RPBE predicts that an O vacancy in the near-interface region of the SiO₂/4H-SiC stack with polar interfaces, model 3 (0.6 Å into the amorphous SiO2 from interface 2, the C face, (000-1), of 4H-SiC against SiO2, total charge 0, reaction: Si-C + H2O → Si-OH + H-C) (remark: one path at one site in one model; the bonds that change differ from those named; may include a change elsewhere in the stack; not checked against measurements) has a forward activation energy of 3.08 eV, an energy of the transition state relative to the final state of 3.18 eV and a total-energy change from initial to final state of -0.09 eV.
r²SCAN+rVV10 predicts that a germanium dangling bond with two Si back-bonds and one Ge back-bond near the SiO₂/Si₀.₇₅Ge₀.₂₅(001) interface, Si₀.₇₅Ge₀.₂₅ relaxed (1.4 Å into the Si0.75Ge0.25 from interface 1, total charge 0, reaction: Ge• + HF → Ge-F + H) (remark: one path at one site in one model; the released atom ends up bonded, not free; not checked against measurements) has a forward activation energy of 1.66 eV, an energy of the transition state relative to the final state of 1.11 eV and a total-energy change from initial to final state of 0.55 eV.